anatase TiO$_{2}$ [No. 141], copper-on-titanium substitution (CuTi), net spin moment: 5 μB for charge +2, 4 μB for charge +1 / HISS (remark: the same atoms are lower as another defect; a lower electronic state was found; such values missed their lab check) / emission width at 0 K (electron capture at charge +2) 0.49 eV